Calculated properties

rhombohedral PtInGe (space group No. 166) was studied in DFT-r2SCAN, where its colour CIELAB (L*) equals 77, its colour CIELAB (a*) equals 4, its colour CIELAB (b*) equals -4 and its colour CIELAB (C*) equals 6.